crystal, symmetry, system, theory, remark, result, expt.
GaCoFe₁₄, "Cmmm, orthorhombic", -, r²SCAN, 43% if the elements aren't told apart, share of the equilibrium shape on its main form of face 27 %, -
CuPt₆Mg, "Fm3̄m, cubic", (211) slab, r²SCAN, -, surface energy 1.87 J/m2, -
CuHoGe, "P6₃mc, hexagonal", (0001) slab, r²SCAN, -, surface energy 1.72 J/m2, -
monoclinic NiP₂, "C2/c, monoclinic", -, r²SCAN, -, density 4.55 g/cm³; energy above competing phases 20 meV/atom; cohesive energy 4.22 eV/atom, density 4.62 g/cm³